Calculations on monoclinic Ag2 Al1 Zn3 in C2/c with r2SCAN yield a nearest neighbours (Zn–Al) of 2.68 Å, a nearest neighbours (Zn–Zn) of 2.70 Å and a nearest neighbours (Ag–Al) of 2.73 Å.

Calculations on NbFePt3 in C2/c with r2SCAN yield a volume of 15 Å³/atom.

Calculations on orthorhombic Cu1 Mg14 O16 Zn1 in Pmmm with r2SCAN+U yield a mean Bader basin volume (Cu) of 8.7 Å³, a mean Bader basin volume (Mg) of 4.5 Å³, a mean Bader basin volume (Zn) of 8.6 Å³ and a mean Bader basin volume (O) of 13.7 Å³.

Calculations on trigonal Al1 Ir1 O6 Tl1 in P-31c with r2SCAN yield a volume of 12 Å³/atom.

With r2SCAN, we obtain for monoclinic Cu1 Np1 O4 in P2_1/c a shear modulus of 47.3 GPa, a Young's modulus of 125 GPa, a Poisson ratio of 0.32, a density of 7.85 g/cm³, a hydrostatic bulk modulus of 117 GPa and a universal anisotropy index of 2.7.

Calculations on Ni8Ge2Si in C2/m with r2SCAN yield a permittivity at 633 nm (ε1) of -5.9 and a permittivity at 633 nm (ε2) of 15.

With r2SCAN, we obtain for monoclinic Mo1 P2 in C2/m a wavelength (dip in reflectance) of 730 nm and a reflectance (dip in reflectance) of 40 %.

With r2SCAN, we obtain for cubic N1 Ti3 V1 in Pm-3m a volume of 14 Å³/atom.

With r2SCAN+rVV10, we obtain for tetragonal ordered Ba0.5Sr0.5MgBi2 in I4mm an electrons per atom (filled shells, Ba 5p) of 6.0, a band centre from the Fermi level (filled shells, Ba 5p) of -13.85 eV, an electrons per atom (filled shells, Bi 6s) of 1.8, a band centre from the Fermi level (filled shells, Bi 6s) of -10.64 eV, an electrons per atom (filled shells, Bi 6p) of 4.3 and a band centre from the Fermi level (filled shells, Bi 6p) of -2.12 eV.

Calculations on monoclinic In3 Ti7 in C2/m with r2SCAN yield a log moment slope with log volume of 1.67 and a hydrostatic bulk modulus of 102 GPa.

Calculations on hexagonal Ba1 O18 W6 in P6mm with r2SCAN+U yield a magnetisation of 0.019 T and a spin polarisation at Fermi level of 7 %.

Calculations on cubic Ca8 N4 Pd1 in F-43m with r2SCAN shifted to the HSE06 gap yield a refractive index at long wavelengths of 3.84, an electronic permittivity of 14.7, a refractive index at 589 nm of 3.61, an onset of direct absorption at 1 per μm of 0.38 eV, a computed onset above band gap of 0.13 eV and an onset of direct absorption at 10 per μm of 0.92 eV.